DFT results

Calculations on the initial uptake of RuO4 after the inhibitor butanethiol (100 Pa; a layer with a one-molecule gap in each cell wherever it stays) on bare TiN(100) versus amorphous Si3N4 with 4.3 NH2 and 4.3 NH per nm² (precursor at 10 Pa) with transition-state theory on optB88-vdW//r2SCAN+rVV10 (no better than guessing on published processes) (remark: r2SCAN+rVV10 missed its lab check on sticking probabilities; first steps on ideal surfaces, not a film's selectivity; one patch of a glass that a learned potential made; the limits are for a further step that takes 1 s or no time; the slab has a lower form; this approach missed its lab check on selectivity; uptake on TiN(100) is rough) yield a lower-bound estimate of the decadic logarithm of the uptake-rate ratio of TiN(100) to Si₃N₄ at 350 °C of 5.0 and an upper end of the estimated range of log10 of the TiN(100)-to-Si₃N₄ uptake rate ratio at 350 °C of 6.8.